Computed values

amorphous gallium zinc oxide with an atomic Ga:Zn ratio of 2:1, O atom (bonded to 2 Ga and 1 Zn; 2.77 Å from the defect) at interstitial H (charge -1; as a hydroxyl; nearest metals Zn at 2.3 Å, Ga at 2.4 Å, Zn at 2.9 Å, Ga at 2.9 Å and Ga at 3.1 Å)
functional: DFT (r2SCAN)
remark: not checked against measurements; a learned potential made the glass; metals trap two of the electrons; includes a lasting rearrangement of the glass; without the cell's charged background, about 0.2 eV higher per unit of positive charge; with the core hole its sign may differ
initial-state O 1s binding-energy shift (relative to its element's mean in the defect-free film): -0.24 eV
initial-state O 1s binding-energy shift (relative to the same atom without the defect): -0.28 eV

amorphous indium zinc oxide with an atomic In:Zn ratio of 5:1, O atom (bonded to 1 In and 3 Zn; 3.18 Å from the defect) at an O vacancy holding one H (charge +1; as H on metal; the missing O was bonded to 2 In and 1 Zn; nearest metals Zn at 1.9 Å, In at 2.2 Å, In at 2.6 Å, Zn at 2.7 Å and In at 3.3 Å)
functional: DFT (r2SCAN)
remark: not checked against measurements; a learned potential made the glass; includes a lasting rearrangement of the glass; without the cell's charged background, about 0.2 eV higher per unit of positive charge; with the core hole its sign may differ
initial-state O 1s binding-energy shift (relative to its element's mean in the defect-free film): 0.36 eV
initial-state O 1s binding-energy shift (relative to the same atom without the defect): 0.12 eV